First-principles data

amorphous indium gallium zinc oxide with an atomic ratio of In:Ga:Zn = 1:3:2, O atom (bonded to 2 Ga and 1 Zn; 3.06 Å from the defect) at an O vacancy holding one H (charge +1; as H on metal; the missing O was bonded to 2 Ga and 1 Zn; nearest metals Ga at 1.7 Å, Zn at 1.9 Å, Ga at 2.1 Å, Ga at 2.9 Å and In at 3.5 Å)
functional: LAK on r2SCAN geometries
remark: such values missed their lab check; a learned potential made the glass
¹⁷O quadrupole coupling C_Q (eQV_zz/h): 5.41 MHz

Cu (space group Fm-3m), B-F pair (interstitial B and F on Cu's site), 108-site supercell, 1.42 Å apart, sharing no host neighbours, B beside 4 Cu
functional: PBEsol on rescaled r2SCAN geometries
remark: not checked against measurements; the lone B has another site of nearly the same energy; the interaction reaches far, so further shells and periodic images may matter
binding energy (positive for attraction): 1.094 eV

gas-phase ion-pair formation e⁻ + HfI(NMe2)2 → Hf(NMe2)2⁺ + I⁻ + e⁻
functional: B2GP-PLYP-D3(BJ)//ωB97X-D3(BJ)
remark: not checked against measurements
thermochemical threshold at 0 K: 6.64 eV

a-Ga$_2$O$_3$, O atom (neighbours Ga at 1.84 Å (which has 4 O), Ga at 1.88 Å (5 O), Ga at 1.95 Å (3 O); 3.14 Å from the defect) at an O vacancy holding one H (charge -1; as H on metal; the missing O was bonded to 3 Ga; nearest metals Ga at 1.6 Å, Ga at 1.6 Å, Ga at 2.1 Å, Ga at 3.3 Å and Ga at 3.4 Å)
functional: HSE06 ΔSCF on r2SCAN geometries
remark: not checked against measurements; a learned potential made the glass; metals trap two of the electrons, and in HSE06 such forms are almost never as stable as charge +1; without the cell's charged background, about 0.2 eV higher per unit of positive charge
O 1s XPS binding energy shift vs. the mean over O atoms in the defect-free film: 0.43 eV

wurtzite-type GaN(0001) capacitor with Ta-terminated TaC(111) electrodes at zero bias, single-domain film of 8 cation layers, rocksalt TaC strained to the film lattice
functional: r2SCAN+rVV10
remark: not checked against measurements
avg. out-of-plane polar cation–anion offset (bulk): 0.64 Å

4H-CSi, P atom occupying a Si lattice site paired with a Si vacancy defect, 4H polytype, charge 0, spin 3/2, on the hexagonal site of Si and the quasi-cubic site of Si, about Cs symmetry, nucleus: P with 4 C at 1.75 to 1.84 Å, part of the defect, 4.91 Å from the atom with the most spin
functional: r2SCAN on HSE06 geometries
remark: the isotropic part lacks core polarization
isotropic hfcc a(³¹P): -13.2 MHz
³¹P dipolar HFC A$_{dip}$ (A∥ = A$_{iso}$ + 2A_dip): -0.31 MHz

beta-N$_4$Si$_3$, B atom occupying a Si lattice site paired with a C atom occupying a N lattice site, charge -1, spin 1/2, on the N site with 3 Si at a mean 1.73 Å, about Cs symmetry, nucleus: Si with 4 N at 1.71 to 1.75 Å, 4.1 Å from the atom with the most spin, mean of 2 alike
functional: PBEsol on HSE06 geometries
∫(ρ↑ − ρ↓) dV over the atom's Voronoi cell: 0.002 electrons

MgO (space group Fm$\bar{3}$m, No. 225), C atom occupying a Mg lattice site, net charge -2, 2 unpaired e⁻, C relaxes off-site to a V-C_i-like complex, 1E20 defects/cc, no scattering by free electrons or holes
functional: r2SCAN + T-matrix and Boltzmann transport
remark: this method missed its lab check on dopants that give free carriers; leaves out scattering by the defect's spin or reorientation
mean inverse phonon lifetime at 2 THz from the defect mass difference alone: 0.022 ns⁻¹
mean inverse phonon lifetime at 3 THz from the defect mass difference alone: 0.11 ns⁻¹
mean inverse phonon lifetime at 4 THz from the defect mass difference alone: 0.36 ns⁻¹
mean inverse phonon lifetime at 6 THz from the defect mass difference alone: 1.9 ns⁻¹
mean inverse phonon lifetime at 8 THz from the defect mass difference alone: 8.3 ns⁻¹
mean inverse phonon lifetime at 12 THz from the defect mass difference alone: 14 ns⁻¹

amorphous In-Ga oxide (In:Ga = 1:1), O atom (neighbours Ga at 2.02 Å (which has 5 O), In at 2.17 Å (5 O), In at 2.19 Å (6 O), Ga at 2.27 Å (4 O); 2.37 Å from the defect) at an O vacancy (charge 0; the missing O was bonded to 3 In and 1 Ga; nearest metals Ga at 1.8 Å, In at 1.8 Å, In at 2.2 Å, In at 2.5 Å and Ga at 3.3 Å)
functional: LAK ΔSCF on r2SCAN geometries
remark: not checked against measurements; a learned potential made the glass
O 1s XPS binding energy shift vs. the mean over O atoms in the defect-free film: -0.03 eV

am-HfO$_2$ with a surface OH concentration of 6.7 per nm², N atom (bonded to 2 C, and to Hf of the surface) of intact adsorbed pyridine, adsorbate coverage of 0.84 per nm²
functional: r2SCAN ΔSCF on r2SCAN+rVV10 geometries
remark: not checked against measurements; one small patch, and a learned potential made the glass
core-level N 1s binding-energy shift (relative to N bonded to 2 C in gaseous pyridine): -0.32 eV
initial-state part of the N 1s shift (relative to N bonded to 2 C in gaseous pyridine): 1.17 eV
final-state (screening) part of the N 1s shift (relative to N bonded to 2 C in gaseous pyridine): -1.49 eV

SiH$_2$CH$_2$CHCH$_2$ dissociation into CH$_2$CHCH$_2$ and SiH$_2$ on the Si-terminated (011) surface of IrSi (lattice axes b < a < c)
functional: RPBE//rev-vdW-DF2
remark: not checked against measurements
ΔE$_{rxn}$ (species adsorbed separately): -0.18 eV

bare Pnma-NiSi(010) (shortest cell edge along b), F atom (in C4F6, which has no bond to the surface; bonded to C; F-C 1.30 Å; one of 2 alike) of reacted octafluorocyclobutane (split into C4F6 (with no bond to the surface) and 2 × F (on Si)), adsorbate coverage of 0.89 per nm²
functional: r2SCAN ΔSCF on r2SCAN+rVV10 geometries
remark: not checked against measurements; the thin slab distorts; the surface is metastable, as it has a lower form; other products may be lower; a charge-transfer final state, so the main line may lie higher
F 1s XPS chemical shift referenced to F bonded to C in the free C$_4$F$_8$ molecule after addition of the adsorbate-free surface's work function: -1.63 eV
electronic relaxation part of the work-function-corrected fluorine 1s XPS shift vs. F attached to C in C$_4$F$_8$ vapour (Φ of the adsorbate-free surface added): -2.03 eV

Co (space group P6$_3$/mmc, No. 194), free-standing (10$\bar{1}$0) slab, 1.06 nm thick,, 10-atomic-layer slab, Co-terminated on both sides with an unrelaxed first interlayer spacing of 0.71 Å
functional: RPBE on rescaled PBEsol geometries
max. site magnetic moment: 1.83 μB
minimum local magnetic moment (negative if antiparallel to the largest): 1.66 μB
summed site magnetic moments Σm_i per 10-atom cell: 17.12 μB

Si DB backed by three O atoms near the Si$_{0.5}$Ge$_{0.5}$(001)/SiO$_2$ interface, Si$_{0.5}$Ge$_{0.5}$ strained to Si, 3.6 Å into the amorphous SiO2 from interface 2, total charge 0, reaction: Si• + HF → Si-F + H
functional: RPBE
remark: one path at one site in one model; the released atom ends up bonded, not free; more than one step, with one saddle converged; not checked against measurements
E$_{TS}$ − E$_{IS}$: 0.92 eV

electron-attachment-induced cleavage of vapor-phase TeO$_2$Br$_2$ into neutral TeO$_2$Br and the atomic bromine anion
functional: B2GP-PLYP-D3(BJ)//ωB97X-D3(BJ)
remark: not checked against measurements
thermochemical threshold at 0 K: -1.48 eV

adsorbed H$_2$S on the Si$_{0.5}$Ge$_{0.5}$(100)-2×1 surface with singly Cl-terminated dimers (one Cl per dimer atom), undissociated, 0.82 molecules/nm²
functional: r2SCAN+rVV10
remark: one random arrangement of the alloy
net atoms-in-molecules (Bader) charge on the adsorbate: 0.01 e
vacuum-level change caused by the adsorbate: 0.13 eV

substitutional C on the Si sublattice at the Σ5 (310)/[001] STGB in fluorite CoSi$_2$, substitutional at the most compressed Si site, one solute per 0.89 nm²
functional: r²SCAN
remark: not checked against measurements
ΔE$_{seg}$ from a substitutional site in bulk CoSi$_2$ (negative = attractive): -0.75 eV

bare C54-TiSi$_2$(001) slab, tetrakis(dimethylamido)hafnium adsorbed on a full inhibitor layer of (dimethylamino)trimethylsilane (bound by SiMe3(NMe2) → SiC3H9* + C2H6N*; 1.3 per nm²), in-plane cell area 1.57 nm²
functional: transition-state theory on optB88-vdW//r2SCAN+rVV10
remark: not checked against measurements; the slab has a lower form; with estimated vibrations
log10 of the molecular desorption rate constant in s⁻¹ at 150 °C: 9.5
log10 of the molecular desorption rate constant in s⁻¹ at 250 °C: 11.4
log10 of the molecular desorption rate constant in s⁻¹ at 350 °C: 12.6

O vacancy near the interface of HfO$_2$/SiO$_2$ on the Si(001) substrate, 2.2 Å deep in a-SiO$_2$ from interface 1 with the top (001) surface of Si, 2-fold Si-coordinated site
functional: HISS
remark: one site in one model; one charge is only metastable; not converged with the cell's size; the same calculation in HSE06 missed its lab check
+2/+1 trap level above the silicon valence band edge: -0.68 eV
+2/0 trap level above the silicon valence band edge: -0.78 eV
+1/0 trap level above the silicon valence band edge: -0.87 eV

In4 cluster on Ru(0001), not reacted with the substrate
functional: RPBE
remark: the same calculation in r2SCAN+rVV10 missed its lab check; a larger cell may hold a lower, longer shape
energy of the heaped or upright form less the flat-lying form: 0.81 eV

CuCl + HCOOH → Cu(HCOO) + HCl (gas-phase protonolysis)
functional: PBE0-D3(BJ)//ωB97X-D3(BJ)
remark: the same calculation in ωB97M-V missed its lab check on transition metals' reaction enthalpies
298 K reaction enthalpy: 47.7 kJ mol⁻¹

gas-phase ion-pair formation e⁻ + Zr(MeCp)2Me → Zr(MeCp)Me⁺ + MeCp⁻ + e⁻
functional: r2SCAN-D4//ωB97X-D3(BJ)
remark: not checked against measurements
thermochemical threshold at 0 K: 8.55 eV

the reaction Al(EtCp)Cl* → AlCl* + (EtCp)* on Al-terminated RuAl(100)
functional: harmonic transition-state theory on RPBE//rev-vdW-DF2
remark: no saddle, and the path may rise further
log10 k$_f$(200 °C) in s⁻¹: 8.1
log10 k$_f$(300 °C) in s⁻¹: 8.8
log10 k$_f$(400 °C) in s⁻¹: 9.3
log₁₀(k_−1/s⁻¹), reverse step, per site with θ = 1 for each reacting adsorbate, T = 300 °C: 8.6

gaseous GeCl(NMe2)2, name: chlorobis(dimethylamido)germanium
functional: ωB97X-D3(BJ)
lowest Hirshfeld spin population (N$_α$ − N$_β$) of one dimethylamido ligand: 0.11
max Hirshfeld ρ$_{spin}$ (one NMe2 ligand): 0.24

Pt_Mo in free-standing monolayer 2H-MoS$_2$
functional: r2SCAN+rVV10
stable defect charge q (E$_F$ = midgap): 0.00 e

the gas-phase dissociative electron attachment e⁻ + CO → C + O⁻
functional: r2SCAN-D4//ωB97X-D3(BJ)
remark: not checked against measurements
thermochemical threshold at 0 K: 9.43 eV

La-doped wurtzite GaN with La on 33.3% of cation sites, (0001) film, ε$_{xx}$ = ε$_{yy}$ = -1%, single SQS cell (Ga$_{32}$La$_{16}$N$_{48}$)
functional: r2SCAN+rVV10
mean q$_B$(Ga): 1.59 e
mean q$_B$(La): 1.82 e
mean q$_B$(N): -1.67 e

gas-phase dissociative ionization e⁻ + AgCl(PMe3) → AgCl⁺ + PMe3 + 2 e⁻
functional: PBE0-D3(BJ)//ωB97X-D3(BJ)
remark: not checked against measurements
thermochemical threshold at 0 K: 11.82 eV

reaction Ta((CH3)3CN)* → Ta(CH3C(CH2)(CH3)N)* + H* on N-terminated ε-TaN(10-11)
functional: rev-vdW-DF2
remark: this method puts whole depositions too far uphill
ΔE$_{rxn}$ (species adsorbed separately): -0.99 eV

am-SiO$_2$ with a surface OH concentration of 4.1 per nm², C atom (in a molecule with no bond to the surface; bonded to O and W; one of 6 alike) of intact adsorbed W(CO)6, adsorbate coverage of 0.69 per nm²
functional: r2SCAN+rVV10
remark: one small patch, and a learned potential made the glass; the surface is metastable, as it has a lower form
internuclear distance of the carbon-oxygen bond: 1.14 Å
internuclear distance of the carbon-tungsten bond: 2.06 Å
height above the topmost non-hydrogen atom of the adsorbate-free surface: -1.2 Å

subsurface interstitial B under the Ru/Si-terminated CsCl-type RuSi(110) surface, 1.4 B nm⁻², minimum-energy site for 2.15 Å ≤ depth ≤ 4.3 Å
functional: rev-vdW-DF2
B vib. freq. (fixed host, min. of 3 modes): 593 cm-1
second lowest of the three B normal-mode frequencies in a rigid host: 602 cm-1
largest of the three boron vibration frequencies in the rigid-lattice approximation: 880 cm-1

InNbS$_2$ (space group P$\bar{6}$m2, No. 187), crystal structure from r2SCAN
functional: LAK + Boltzmann transport with a constant mean free path
remark: the same calculation in r2SCAN missed its lab check
normal Hall coefficient at 295 K (low field along a, negative for n-type conduction): 1.16 ×10⁻¹⁰ m³/C
low-field ordinary R$_H$ (295 K, H ∥ c): 2.58 ×10⁻¹⁰ m³/C
295 K ordinary Hall coeff. (low field, avg. over directions, − for electrons, + for holes): 1.63 ×10⁻¹⁰ m³/C